When the (010) surface of CaNi2P4 in Fddd (6.9 Å film) is calculated with WC (remark: doubtful: it includes the strain energy of another functional's geometry), the surface energy per unit area is 1.23 J/m².